| crystal | system | theory | remark | result |
|---|---|---|---|---|
| cubic GaSb | Sb-site H (HSb), q = -2, H displaced from the lattice site on relaxation, similar to a vacancy–interstitial complex | PBEsol | from a small supercell, whose images affect the defect strongly; the host's gap nearly or wholly closes in this functional; rough, as an atom is too loosely held to be harmonic | longitudinal spring constant between hydrogen and its nearest gallium atom among the neighbors of its relaxed and initial positions 4.9 eV/Å²; H–Ga bond-stretching force constant k (2nd closest Ga among the neighbours of H and of its original site) 4.1 eV/Å²; spring constant for stretching between hydrogen and each of the 2 closest antimony atoms adjacent to it or to its initial position 0.5 eV/Å²; H–Ga stretching force constant for the 3rd to 4th nearest Ga among the neighbors of H and of its initial site 0.0 eV/Å² |
| 3C-GaP | P-site H (HP), charge state +2, H relaxed off-center | HSE06 | rough, as an atom is too loosely held to be harmonic | longitudinal spring constant between hydrogen and its nearest gallium atom among the neighbors of its relaxed and initial positions 8.0 eV/Å²; stretching constant k(H–Ga) for the 2nd–4th nearest Ga among atoms neighboring H or its starting site -0.6 eV/Å² |